Compound & Symmetry & Method & Result \\
\hline
BaAgSeF & P4/nmm & r²SCAN & magnetic moment 0.00 μ_B/atom \\
CdIn2GeN4 & Pmn21 & HSE06 & calculated direct gap Eg^dir 1.39 eV; calculated band gap including spin-orbit coupling 1.39 eV \\